Calculated properties

## dissociation of adsorbed Al(CH2CHCH2)(C2H5) into adsorbed Al(C2H5) and CH2CHCH2 on the Al-terminated NiAl(100) surface
rev-vdW-DF2 results
Al–C distance in the transition state, breaking bond: 3.60 Å
imaginary frequency of the transition state (magnitude, rigid slab): 26 cm⁻¹
ZPE(TS) − ZPE(reactant state): 0.00 eV

## the reaction Al(EtCp)Cl* → AlCl* + (EtCp)* on Al-terminated Ni2Al3(10-11)
rev-vdW-DF2 results
remark: DFT didn't follow the whole path
Al–C distance in the transition state, breaking bond: 2.25 Å
imaginary frequency of the transition state (magnitude, rigid slab): 44 cm⁻¹
q_Bader(ads) at the TS: -0.70 e
ZPE(TS) − ZPE(reactant state): 0.01 eV

## Al(CH3)3(ads) → Al(CH3)2(ads) + CH3(ads) on the Al-terminated (100) surface of RuAl at a PF3 precoverage of 1.9 nm⁻², periodic surface cell of 1.07 square nanometres
rev-vdW-DF2 results
Al–C distance in the transition state, breaking bond: 3.56 Å
imaginary frequency of the transition state (magnitude, rigid slab): 162 cm⁻¹
q_Bader(ads) at the TS: -0.30 e
ZPE(TS) − ZPE(reactant state): -0.05 eV

## the reaction Al(CH3)Cl* → AlCl* + CH3* on Co(0001)
rev-vdW-DF2 results
Al–C distance in the transition state, breaking bond: 2.21 Å
imaginary frequency of the transition state (magnitude, rigid slab): 53 cm⁻¹
q_Bader(ads) at the TS: 0.59 e
ZPE(TS) − ZPE(reactant state): -0.03 eV

## dissociation of adsorbed Al(CH3)I into adsorbed AlI and CH3 on the Al-terminated (110) surface of D0₂₃ ZrAl3
rev-vdW-DF2 results
Al–C distance in the transition state, breaking bond: 2.51 Å
imaginary frequency of the transition state (magnitude, rigid slab): 90 cm⁻¹
q_Bader(ads) at the TS: -0.83 e
ZPE(TS) − ZPE(reactant state): -0.02 eV

## reaction Al(CH3CH(CH2)CH3)2(Me-amd)* → Al(CH3CH(CH2)CH3)(Me-amd)* + CH3CH(CH2)CH3* on Al/Cu-terminated θ-CuAl2(101), Me-amd: N,N'-dimethylacetamidinate
rev-vdW-DF2 results
Al–C distance in the transition state, breaking bond: 2.17 Å
imaginary frequency of the transition state (magnitude, rigid slab): 59 cm⁻¹
q_Bader(ads) at the TS: -0.28 e
ZPE(TS) − ZPE(reactant state): 0.00 eV

## Al–CH3 bond scission in adsorbed Al(Me-amd)(CH3) on Cu(111), giving Al(Me-amd)* + CH3*, Me-amd: N,N'-dimethylacetamidinate
rev-vdW-DF2 results
Al–C distance in the transition state, breaking bond: 2.98 Å
imaginary frequency of the transition state (magnitude, rigid slab): 85 cm⁻¹
q_Bader(ads) at the TS: 0.70 e
ZPE(TS) − ZPE(reactant state): -0.02 eV